{"formula": "TiVRe2", "sg": "Fm-3m", "xc": "r2SCAN, Reuss's bound at 300 K", "r2SCAN-calculated K_Reuss at 300 K [GPa]": 266}